First-principles data

Cd$_{3}$ZnS$_{4}$ (space group P$\bar{4}$3m)
functional: r²SCAN
high-frequency dielectric constant ε$_{∞}$ (r2SCAN): 5.51

silver metagermanate (space group P2$_{1}$2$_{1}$2$_{1}$)
functional: r²SCAN
high-frequency dielectric constant ε$_{∞}$ (r2SCAN): 5.36

Al$_{2}$BiP (space group I$\bar{4}$2d)
functional: r²SCAN
high-frequency dielectric constant ε$_{∞}$ (r2SCAN): 10.63

spinel magnesium scandium selenide
functional: r²SCAN
high-frequency dielectric constant ε$_{∞}$ (r2SCAN): 6.64

Sn$_{3}$WO$_{6}$ (space group C2/c)
functional: r²SCAN
high-frequency dielectric constant ε$_{∞}$ (r2SCAN): 5.04

BaYCuS$_{3}$ (space group Cmcm)
functional: r²SCAN
high-frequency dielectric constant ε$_{∞}$ (r2SCAN): 6.03

double perovskite La$_{2}$MgSnO$_{6}$
functional: r²SCAN
high-frequency dielectric constant ε$_{∞}$ (r2SCAN): 4.23

C$_{4}$P$_{2}$F$_{12}$ (space group P$\bar{1}$)
functional: r²SCAN
high-frequency dielectric constant ε$_{∞}$ (r2SCAN): 2.28

ZB gallium(III) arsenide
functional: r²SCAN
high-frequency dielectric constant ε$_{∞}$ (r2SCAN): 11.46
experimental value: electronic permittivity = 10.9 (used at 9-11 um)

GaSe$_{2}$ (space group P$\bar{1}$)
functional: r²SCAN
high-frequency dielectric constant ε$_{∞}$ (r2SCAN): 6.82

Cu$_{2}$InAlTe$_{4}$ (space group I$\bar{4}$)
functional: r²SCAN
high-frequency dielectric constant ε$_{∞}$ (r2SCAN): 9.51

trifluorosulfonium tetrafluoroborate (space group Pnma)
functional: r²SCAN
high-frequency dielectric constant ε$_{∞}$ (r2SCAN): 2.01

Na$_{4}$AlHfSi$_{2}$O$_{8}$(PO$_{4}$) (space group Cc)
functional: r²SCAN
high-frequency dielectric constant ε$_{∞}$ (r2SCAN): 2.69

AgCuInGaTe$_{4}$ (space group I$\bar{4}$)
functional: r²SCAN
high-frequency dielectric constant ε$_{∞}$ (r2SCAN): 10.88

Ag$_{3}$SbS$_{4}$ (space group Pmn2$_{1}$)
functional: r²SCAN
high-frequency dielectric constant ε$_{∞}$ (r2SCAN): 7.95

Cd$_{2}$Zn$_{2}$TeSe$_{3}$ (space group C2)
functional: r²SCAN
high-frequency dielectric constant ε$_{∞}$ (r2SCAN): 6.89

AgCu$_{3}$Ga$_{4}$Se$_{8}$ (space group P1)
functional: r²SCAN
high-frequency dielectric constant ε$_{∞}$ (r2SCAN): 9.19

MgSn2O3 (space group Pnma)
functional: r²SCAN
high-frequency dielectric constant ε$_{∞}$ (r2SCAN): 6.44

Cu$_{2}$InGaS$_{4}$ (space group I$\bar{4}$2m)
functional: r²SCAN
high-frequency dielectric constant ε$_{∞}$ (r2SCAN): 7.91

Hf$_{2}$TiO$_{6}$ (space group Pbcn)
functional: r²SCAN
high-frequency dielectric constant ε$_{∞}$ (r2SCAN): 5.03

LaGaTeO$_{6}$ (space group P$\bar{3}$1c)
functional: r²SCAN
high-frequency dielectric constant ε$_{∞}$ (r2SCAN): 3.66

AgCuHgGeS$_{4}$ (space group I$\bar{4}$)
functional: r²SCAN
high-frequency dielectric constant ε$_{∞}$ (r2SCAN): 10.00

CuPt-ordered GaAlAs$_{2}$ (space group R3m)
functional: r²SCAN
high-frequency dielectric constant ε$_{∞}$ (r2SCAN): 9.71

defect chalcopyrite CdGa2Te4 (space group I-4)
functional: r²SCAN
high-frequency dielectric constant ε$_{∞}$ (r2SCAN): 8.67